## MoReS3Se (P3m1)
vdW-DF-C09 results
magnetic moment per atom: 0.01 μB/atom